- LuCuMg₃S₅ (Cmcm): r²SCAN formation energy per atom -1.56 eV per atom
- CsZnScSe₃ (Cmcm): r²SCAN formation energy per atom -1.55 eV per atom
- GdFe₄Ga₂Al₆ (Immm): r²SCAN formation energy per atom -0.34 eV per atom
- CaFeOS (P6₃mc): r²SCAN formation energy per atom -1.90 eV per atom
- BaBe(OH)4 (I41/a): r2SCAN+rVV10 formation energy per atom -1.90 eV per atom
- RbBaPdS7 (C2/m): r2SCAN+rVV10 formation energy per atom -0.84 eV per atom
- KLi₂Sb (Fm-3m): GGA-PBE formation energy per atom -0.50 eV per atom
- Sr₄Fe₂O₆(CO₃) (Fmm2): r2SCAN+U formation energy per atom -2.54 eV per atom